First-principles data

We ran DFT-r2SCAN on interstitial hydrogen close to the interface of o-Hf₀.₅Zr₀.₅O₂(100) with amorphous SiO₂ (z = 0.9 Å into a-SiO₂ (z = 0 at interface 1), nearest bonded atoms 1 O at q = +1 and 1 Si at q = -1) (remark: one site in one model; one charge is only metastable; the H stays a proton, with its electrons on the stack's own atoms; the same calculation in HSE06 missed its lab check) and found that its transition level above valence band of orthorhombic Hf0.5Zr0.5O2 (+1/0) is 4.71 eV. When CCH₂CH₂C adsorbed on the Ir(211) surface precovered with 3.7 × 10^14 O atoms/cm² (simulation cell of 1.09 nm² in the surface plane) is calculated with RPBE//rev-vdW-DF2 (remark: the same calculation in rev-vdW-DF2 missed its lab check on clean surfaces), the formation energy (against CH4(g) and H2(g)) is 4.84 eV and the change in adsorption energy from the clean surface (positive if weaker) is 0.82 eV. When an ordered monolayer of the amine C12H27N (R-NH2 → RNH2*, R = dodecyl) on clean TiN(100) surface (molecular coverage 4.48 nm⁻², 2 per periodic cell) is calculated with rev-vdW-DF2 (remark: this kind of calculation missed its lab check), the monolayer thickness (from the uncoated surface's top atom to the molecules', not counting H) is 14.4 Å. We ran HSE06 on r²SCAN geometries on an O atom (neighbours Ga at 1.88 Å (which has 4 O), Ga at 1.89 Å (4 O), In at 2.08 Å (5 O); 2.37 Å from the defect) at interstitial H (charge -1; as H on metal; nearest metals Ga at 1.7 Å, Ga at 2.2 Å, In at 2.3 Å, In at 2.9 Å and Ga at 3.1 Å) in amorphous In-Ga oxide (In:Ga = 1:1) (remark: such values missed their lab check; a learned potential made the glass; usually not the lowest form at this charge; includes a lasting rearrangement of the glass) and found that its quadrupole coupling C_Q of ¹⁷O is 4.98 MHz and its field-gradient asymmetry η is 0.59. When HfF₄ adsorbed on a-Si₂N₂O (1.7 NH₂ nm⁻², 3.4 OH nm⁻², 3.4 NH nm⁻²) (undissociated, 0.85 molecules/nm²) is calculated with r²SCAN+rVV10 (remark: one small patch, and a learned potential made the glass; the surface is metastable, as it has a lower form), the deformation energy of the surface is 0.78 eV, the deformation energy of the adsorbate is 0.62 eV, the interaction energy of the deformed adsorbate and surface is -3.31 eV, the nonlocal dispersion term of the adsorption energy is -0.27 eV, the zero-point energy change on adsorption is 0.02 eV and the highest harmonic wavenumber of the adsorbate is 656 cm-1. We ran r²SCAN+rVV10 on a Ga₂S₃ monolayer in the α-In₂Se₃ structural family (at -1% biaxial strain, uniform polarization reversal at fixed lattice, starting with the fourfold metal below and sixfold above, s is the path length over all atoms) (remark: not checked against measurements) and found that its electrostatic potential step at s = 2.3 Å (vacuum above minus below) is 0.40 V, its electrostatic potential step at s = 2.62 Å (vacuum above minus below) is 0.78 V, its electrostatic potential step at s = 2.94 Å (vacuum above minus below) is 1.13 V, its electrostatic potential step at s = 3.26 Å (vacuum above minus below) is 1.41 V, its electrostatic potential step at s = 3.58 Å (vacuum above minus below) is 1.57 V and its electrostatic potential step at s = 3.92 Å (vacuum above minus below) is 1.63 V. When the gas-phase reaction Al(CH3CH(CH2)CH3)Cl2 → Al(CH3CHCH2)Cl2 + CH3 is calculated with a collision-limit estimate on ωB97M(2)//PBE0-D3(BJ) with Lindemann falloff (remark: not checked against measurements), the log10 of an upper bound on the rate constant in s⁻¹ (300 °C, in 100 Pa of N2) is -11.9. We ran r²SCAN+rVV10 on dicobalt hexacarbonyl tert-butylacetylene adsorbed on bare W(110) (undissociated, 0.67 molecules/nm²) (remark: partly dissociated, with a bond stretched by over 18%) and found that its shortest bond from adsorbate Co to surface W is 2.59 Å, its shortest bond from adsorbate C to surface W is 2.09 Å, its shortest bond from adsorbate O to surface W is 2.12 Å, its shortest bond from adsorbate H to surface W is 1.91 Å, its largest change in Co-C bond length on adsorption is 0.745 Å and its largest change in Co-Co bond length on adsorption is 0.491 Å.